DFT results

BiInAu2 (P-6m2)
functional: HSEsol
remark: doubtful
formation energy referenced to the P63/mmc phases of AuBi and AuIn: 6.033 meV/atom